surface reaction between MoCl₅* and BH₂* giving MoCl₄* and BH₂Cl* on molybdenum (110) by optB88-vdW//rev-vdW-DF2 (remark: this method puts whole depositions too far uphill) -> reaction energy (each species adsorbed separately) -0.50 eV